First-principles data

We ran optB88-vdW//rev-vdW-DF2 on the reaction Br2* → 2 Br* on Al-terminated γ-TiAl(110) (remark: the same calculation in rev-vdW-DF2 missed its lab check; no saddle, as the path falls straight to the products; a reactant or product has no intact minimum) and found that its energy of the proposed path's top relative to the gas-phase reactant is -1.66 eV.
When SiH<sub>3</sub>N(CH<sub>3</sub>)<sub>2</sub>(ads) → N(CH<sub>3</sub>)<sub>2</sub>(ads) + SiH<sub>3</sub>(ads) on Si-terminated TiSi<sub>2</sub>(111) (C54 phase) precovered with 8.8×10¹⁴ CH<sub>3</sub> per cm² (supercell area of 1.36 nm²) is calculated with rev-vdW-DF2 (remark: this method missed its lab check on clean surfaces' barriers; the barrier may be far too high, as the path may not begin at the reactant's lowest pose; the surface itself rearranges; the layer rearranges into a higher form than its reference, and a lower one may exist; may include a further rebuilding of the surface; the barrier may be far too high, as the top wasn't joined to the reactant; no saddle, as the path falls straight to the products), the energy of the proposed path's top relative to the gas-phase reactant is 1.79 eV.
We ran optB88-vdW//rev-vdW-DF2 on the reaction AlH3(N(CH3)3)* → AlH3* + N(CH3)3* on Al/Ir-terminated IrAl(110) precovered with 15.6 Ir per nm² (1.02 nm² cell) (remark: the same calculation in rev-vdW-DF2 missed its lab check on clean surfaces' barriers; no saddle, and the path may rise further) and found that its energy of the proposed path's top relative to the gas-phase reactant is -2.00 eV.
When BH<sub>3</sub>* dissociation to BH<sub>2</sub>* + H* on B/Ir(211) with 3.7 B atoms/nm² (supercell area of 1.09 nm²) is calculated with optB88-vdW//rev-vdW-DF2 (remark: the same calculation in rev-vdW-DF2 missed its lab check on clean surfaces' barriers; no saddle was found on the path; the top lies below the separated reactants or products), the energy of the proposed path's top relative to the gas-phase reactant is -2.68 eV.
We ran rev-vdW-DF2 on the splitting of surface-bound MoF<sub>5</sub> into adsorbed MoF<sub>4</sub> and one fluorine adatom on the silicon-terminated (112) face of tetragonal MoSi<sub>2</sub> precovered with 19.4 molybdenum atoms per square nanometer (supercell area of 1.24 nm²) (remark: this method missed its lab check on clean surfaces' barriers; the surface itself rearranges; the barrier may be far too high, as the top wasn't joined to the reactant; no saddle, as the path falls straight to the products; further bonds break past the saddle) and found that its energy of the proposed path's top relative to the gas-phase reactant is -5.56 eV.
When the reaction AlH(CH3)2* → AlH(CH3)* + CH3* on Al-terminated RuAl(100) precovered with 3.1 (Cp) per nm² (supercell area of 1.61 nm²) is calculated with rev-vdW-DF2 (remark: this method missed its lab check on clean surfaces' barriers; any barrier to entering the layer is left out; no saddle, and the path may rise further), the energy of the proposed path's top relative to the gas-phase reactant is -0.45 eV.
When the reaction Rh(C2H4)2(Cp)* → Rh(C2H4)2* + (Cp)* on Rh(211) precovered with 11.2 H per nm² (1.78 nm² cell) is calculated with rev-vdW-DF2 (remark: this method missed its lab check on clean surfaces' barriers; no saddle, as the path falls straight to the products), the energy of the proposed path's top relative to the gas-phase reactant is -2.06 eV.
We ran optB88-vdW//rev-vdW-DF2 on the reaction Si2H6* → 2 SiH3* on Ni/Si-terminated NiSi(111) precovered with 1.9 (EtCp) per nm² (supercell area of 1.54 nm²) (remark: the same calculation in rev-vdW-DF2 missed its lab check on clean surfaces' barriers; the barrier may be far too high, as the top wasn't joined to the reactant; any barrier to entering the layer is left out; no saddle, as the path falls straight to the products) and found that its energy of the proposed path's top relative to the gas-phase reactant is 0.24 eV.
We ran optB88-vdW//rev-vdW-DF2 on the splitting of surface-bound SiH<sub>2</sub>I<sub>2</sub> into adsorbed SiH<sub>2</sub>I and one iodine adatom on the silicon-terminated (112) face of tetragonal WSi<sub>2</sub> precovered with 8.0 chlorine atoms per square nanometer (supercell area of 1.24 nm²) (remark: the same calculation in rev-vdW-DF2 missed its lab check on clean surfaces' barriers; the layer has a lower arrangement that the search missed; the surface itself rearranges; counts from the reactant's rearranged layer; the top may be too high, as its layer is in a higher form than the reactant's; may include a further rebuilding of the surface; no saddle, and the path may rise further) and found that its energy of the proposed path's top relative to the gas-phase reactant is 2.05 eV.
We ran rev-vdW-DF2 on Al(C<sub>2</sub>H<sub>5</sub>)<sub>3</sub>* dissociation to Al(C<sub>2</sub>H<sub>5</sub>)<sub>2</sub>* + C<sub>2</sub>H<sub>5</sub>* on Co-precovered CoAl(110) (Al/Co termination, 17.6 Co adatoms nm⁻²) (supercell area of 0.91 nm²) (remark: this method missed its lab check on clean surfaces' barriers; the barrier may be far too high, as the path may not begin at the reactant's lowest pose; the barrier may be far too high, as the top wasn't joined to the reactant; the barrier may be too low, as DFT didn't follow the whole path; no saddle, as the path falls straight to the products) and found that its energy of the proposed path's top relative to the gas-phase reactant is -1.28 eV.
When the reaction Sc(MeCp)3* → Sc(MeCp)2* + (MeCp)* on Al/Sc-terminated Al3Sc(111) precovered with 10.3 Sc per nm² (supercell area of 2.03 nm²) is calculated with optB88-vdW//rev-vdW-DF2 (remark: the same calculation in rev-vdW-DF2 missed its lab check on clean surfaces' barriers; a lower path, on which other bonds change too, may exist; no saddle, as the path falls straight to the products; a reactant or product has no intact minimum), the energy of the proposed path's top relative to the gas-phase reactant is -4.13 eV.
When the reaction MoOCl4* → MoOCl3* + Cl* on Si-terminated Mo3Si(110) precovered with 8.9 Si per nm² (1.35 nm² cell) is calculated with rev-vdW-DF2 (remark: this method missed its lab check on clean surfaces' barriers; no saddle, as the path falls straight to the products; the top lies below the separated reactants or products), the energy of the proposed path's top relative to the gas-phase reactant is -2.06 eV.